When SrPbSn2O6 (space group I-42m) is calculated with PBEsol, the onset energy of strong light absorption (abs. coeff. 10/μm) is 3.407 eV, the power reflection coefficient at 589 nm is 18.78 %, the index of refraction at 589 nm is 2.530, the extinction coefficient k at 589 nm is 0.004, the index of refraction at 193 nm is 1.957 and the extinction coefficient k at 193 nm is 1.339.
We ran HSE06 on α-YSF (space group P4/nmm) and found that its onset energy of strong light absorption (abs. coeff. 10/μm) is 4.027 eV, its power reflection coefficient at 589 nm is 18.90 %, its index of refraction at 589 nm is 2.538, its extinction coefficient k at 589 nm is 0.001, its index of refraction at 193 nm is 3.315 and its extinction coefficient k at 193 nm is 1.445.
When SrAu2GeO4 (space group I222) is calculated with HSE06, the onset energy of strong light absorption (abs. coeff. 10/μm) is 3.055 eV, the power reflection coefficient at 589 nm is 20.20 %, the index of refraction at 589 nm is 2.632, the extinction coefficient k at 589 nm is 0.042, the index of refraction at 193 nm is 2.052 and the extinction coefficient k at 193 nm is 0.846.
When Tl4CdHgSi2Se8 (space group P-42m) is calculated with r2SCAN, the onset energy of strong light absorption (abs. coeff. 10/μm) is 2.225 eV, the power reflection coefficient at 589 nm is 30.98 %, the index of refraction at 589 nm is 3.477, the index of refraction at 193 nm is 1.691 and the extinction coefficient k at 193 nm is 1.981.
When tantalum pentoxide (space group C2/m) (pressure: 12 GPa) is calculated with HSE06, the onset energy of strong light absorption (abs. coeff. 10/μm) is 4.808 eV, the index of refraction at 589 nm is 2.112, the extinction coefficient k at 589 nm is 0.000 and the index of refraction at 193 nm is 2.341. In the lab, Ta2O5 (phase not stated) at ambient pressure shows a refractive index of 2.28 (at 400 nm).
When Tl2HfBr5I (space group I4mm) is calculated with rev-vdW-DF2, the onset energy of strong light absorption (abs. coeff. 10/μm) is 2.827 eV, the power reflection coefficient at 589 nm is 19.93 %, the index of refraction at 589 nm is 2.613, the extinction coefficient k at 589 nm is 0.000, the index of refraction at 193 nm is 1.591 and the extinction coefficient k at 193 nm is 1.393.
When K2TiBr6 (space group I4/m) is calculated with HSE06, the onset energy of strong light absorption (abs. coeff. 10/μm) is 3.060 eV, the power reflection coefficient at 589 nm is 12.33 %, the index of refraction at 589 nm is 2.083, the extinction coefficient k at 589 nm is 0.000, the index of refraction at 193 nm is 2.194 and the extinction coefficient k at 193 nm is 0.505.
We ran sX-LDA on MgHfSi2O7 (space group C2) and found that its onset energy of strong light absorption (abs. coeff. 10/μm) is 7.270 eV, its power reflection coefficient at 589 nm is 6.965 %, its index of refraction at 589 nm is 1.717, its extinction coefficient k at 589 nm is 0.000, its index of refraction at 193 nm is 1.988 and its extinction coefficient k at 193 nm is 0.003.
We ran HSE06 on MgLiCuSiSTe3 (space group P1) and found that its onset energy of strong light absorption (abs. coeff. 10/μm) is 2.961 eV, its power reflection coefficient at 589 nm is 21.65 %, its index of refraction at 589 nm is 2.740, its extinction coefficient k at 589 nm is 0.005, its index of refraction at 193 nm is 2.261 and its extinction coefficient k at 193 nm is 1.930.
We ran DD-r2SCANH on Sr2LaTaO6 (space group R-3) and found that its onset energy of strong light absorption (abs. coeff. 10/μm) is 6.687 eV, its power reflection coefficient at 589 nm is 10.06 %, its index of refraction at 589 nm is 1.929, its extinction coefficient k at 589 nm is 0.000, its index of refraction at 193 nm is 2.522 and its extinction coefficient k at 193 nm is 0.020.
When ordered Cd0.75Hg0.25S (space group Amm2) (biaxial ε∥ = -0.75%, (010) plane) is calculated with HSE06, the onset energy of strong light absorption (abs. coeff. 10/μm) is 3.288 eV, the power reflection coefficient at 589 nm is 19.02 %, the index of refraction at 589 nm is 2.532, the extinction coefficient k at 589 nm is 0.180, the index of refraction at 193 nm is 2.366 and the extinction coefficient k at 193 nm is 1.119.
When Ag3SnF7 (space group R3m) is calculated with r2SCAN, the onset energy of strong light absorption (abs. coeff. 10/μm) is 4.280 eV, the power reflection coefficient at 589 nm is 8.455 %, the index of refraction at 589 nm is 1.812, the extinction coefficient k at 589 nm is 0.102, the index of refraction at 193 nm is 1.692 and the extinction coefficient k at 193 nm is 0.267.
When VCoNiSi3 (space group R3m) is calculated with mBJ, the onset energy of strong light absorption (abs. coeff. 10/μm) is 1.109 eV, the power reflection coefficient at 589 nm is 52.44 %, the index of refraction at 589 nm is 4.938, the extinction coefficient k at 589 nm is 2.504, the index of refraction at 193 nm is 1.657 and the extinction coefficient k at 193 nm is 2.607.
When Sr2MgCl6 (space group C2/m) is calculated with HSE06, the onset energy of strong light absorption (abs. coeff. 10/μm) is 7.025 eV, the power reflection coefficient at 589 nm is 7.555 %, the index of refraction at 589 nm is 1.758, the extinction coefficient k at 589 nm is 0.000, the index of refraction at 193 nm is 2.144 and the extinction coefficient k at 193 nm is 0.044.
When K2Zr2O5 (space group C2/m) is calculated with HSE06, the onset energy of strong light absorption (abs. coeff. 10/μm) is 6.415 eV, the power reflection coefficient at 589 nm is 7.634 %, the index of refraction at 589 nm is 1.764, the extinction coefficient k at 589 nm is 0.000, the index of refraction at 193 nm is 2.382 and the extinction coefficient k at 193 nm is 0.150.
We ran mTASK on MgMoN2 (space group P63/mmc) (+4.5% shear strain between [11-20] and [0001]) and found that its onset energy of strong light absorption (abs. coeff. 10/μm) is 2.393 eV, its power reflection coefficient at 589 nm is 34.38 %, its index of refraction at 589 nm is 3.832, its extinction coefficient k at 589 nm is 0.104, its index of refraction at 193 nm is 2.965 and its extinction coefficient k at 193 nm is 1.762.